Computed values

compound & space group & method & result \\
\hline
RbAg2SbS4 & P3221 & DFT (r2SCAN) & density 4.25 g/cm³; energy above competing phases -7 meV/atom; cohesive energy 3.11 eV/atom \\
Zr3O & P6322 & DFT (r2SCAN) & density 6.70 g/cm³; energy above competing phases 7 meV/atom; cohesive energy 6.49 eV/atom; states at Fermi level 0.69 per eV per atom \\
LiGe3SbTe5 & R3m & DFT (r2SCAN) & density 5.82 g/cm³; cohesive energy 2.92 eV/atom \\
SrPd6Al4 & P-6m2 & DFT (r2SCAN) & density 7.59 g/cm³; energy above competing phases 31 meV/atom; cohesive energy 4.54 eV/atom; states at Fermi level 0.37 per eV per atom \\